Simulation summary

Q: What does LAK on r²SCAN geometries give for an H atom (of a hydroxyl; nearest O at 0.979 and 1.81 Å; its O has Zn at 1.95 Å (which has 4 O), In at 2.11 Å (6 O), In at 2.41 Å (6 O)) at interstitial H (charge +1; as a hydroxyl; nearest metals Zn at 2.3 Å, Zn at 2.5 Å, In at 2.5 Å, In at 2.6 Å and In at 2.8 Å) in amorphous InGaZnO4 (a-InGaZnO4) (remark: such values missed their lab check, which had only other elements; a learned potential made the glass)?
A: The ²H quadrupole coupling constant C_Q is 0.245 MHz and the electric-field-gradient (EFG) asymmetry η is 0.02.